| compound | case | method | Ru-C distance (bond that the reaction breaks) [Å] | Ru-C Mayer bond order (bond that the reaction breaks) | Al-C distance (bond that the reaction breaks) [Å] | Al-C Mayer bond order (bond that the reaction breaks) | Ru-C distance (bond that the reaction forms) [Å] | Ru-C Mayer bond order (bond that the reaction forms) |
|---|---|---|---|---|---|---|---|---|
| the reactant complex of the gas-phase ligand exchange Ru(C2H5)Cp(CO)2 + Al(CH3)3 → Ru(C2H5)(CH3)(CO)2 + Al(CH3)2Cp | singlet | ωB97X-D3(BJ) | 2.23 | 2.02 | 1.97 | 1.08 | 3.86 | 0.00 |